PBEsol+DMFT gives Ru2O3 (space group C2/m) a largest screened d-shell local moment in the paramagnetic phase of 0.130 μB, a maximum equal-time d-shell moment of 1.362 μB and a quasiparticle mass renormalisation of 1.260.
PBEsol+DMFT gives V₅Te₄ (space group I4/m) (at a pressure of 3 GPa) a largest screened d-shell local moment in the paramagnetic phase of 1.631 μB, a maximum equal-time d-shell moment of 2.448 μB and a quasiparticle mass renormalisation of 3.363.
PBEsol+DMFT predicts that NiSi₂P₃ (space group Cm) (ordered, space group Cm) has a largest screened d-shell local moment in the paramagnetic phase of 0.087 μB, a maximum equal-time d-shell moment of 0.986 μB and a quasiparticle mass renormalisation of 1.186.
PBEsol+DMFT gives FeTlO₃ (space group R3̄) (+2.25% shear deformation between [11̄00] and [112̄0]) a largest screened d-shell local moment in the paramagnetic phase of 2.824 μB and a maximum equal-time d-shell moment of 3.094 μB.
PBEsol+DMFT predicts that Ta₂MoPt (space group P4/mmm) has a largest screened d-shell local moment in the paramagnetic phase of 0.044 μB, a maximum equal-time d-shell moment of 1.666 μB and a quasiparticle mass renormalisation of 1.011.
PBEsol+DMFT gives niobium monosulfide (space group P6̄m2) (-1% equibiaxial strain in (101̄0)) a largest screened d-shell local moment in the paramagnetic phase of 0.105 μB, a maximum equal-time d-shell moment of 1.716 μB and a quasiparticle mass renormalisation of 1.113.
PBEsol+DMFT gives VTe3 (space group P21/m) a largest screened d-shell local moment in the paramagnetic phase of 0.812 μB, a maximum equal-time d-shell moment of 2.051 μB and a quasiparticle mass renormalisation of 1.897.
PBEsol+DMFT predicts that manganese triiodide (space group P6₃/mcm) has a largest screened d-shell local moment in the paramagnetic phase of 4.355 μB and a maximum equal-time d-shell moment of 4.442 μB.
PBEsol+DMFT predicts that Mn₃Pt (space group Pm3̄n) (remark: not the ground state) has a largest screened d-shell local moment in the paramagnetic phase of 3.687 μB and a maximum equal-time d-shell moment of 3.817 μB.
PBEsol+DMFT gives KTiTe₂ (space group R3m) (lattice fixed to that of KZrTe₂) a largest screened d-shell local moment in the paramagnetic phase of 0.791 μB, a maximum equal-time d-shell moment of 1.664 μB and a quasiparticle mass renormalisation of 1.838.
PBEsol+DMFT predicts that VPtS₃Se (space group Pm) (lattice fixed to that of SnPtS₃Se) has a largest screened d-shell local moment in the paramagnetic phase of 1.213 μB, a maximum equal-time d-shell moment of 2.022 μB and a quasiparticle mass renormalisation of 2.209.
PBEsol+DMFT predicts that Hf2VS2Se4 (space group P-3m1) (-1.6% uniaxial strain along [0001]) has a largest screened d-shell local moment in the paramagnetic phase of 1.028 μB, a maximum equal-time d-shell moment of 2.005 μB and a quasiparticle mass renormalisation of 1.960.